Calculated properties

cubic BaSrNiSbO6 (F-43m) was studied in r²SCAN (remark: doubtful), where its near-Fermi-level density of states (DOS, window half-width ≈ 0.2 eV) equals 0.153 states/eV per atom.
Within optB88-vdW, LiSr4Mg (I422) (+3% biaxial strain in the (100) plane, other dimensions held) is found to have a near-Fermi-level density of states (DOS, window half-width ≈ 0.2 eV) of 1.018 states/eV per atom.
Within GGA-PBE, KLiTa2O6 (R3) is found to have a me* of 0.73 m_e.
rhombohedral PbCdSeTe (R3m) (+1.5% uniaxial strain along [11-20]) was studied in GGA-PBEsol, where its energy relative to the unstrained structure equals 0.973 meV/atom and its uniaxial stress (+ tensile, − compressive) equals 0.773 GPa.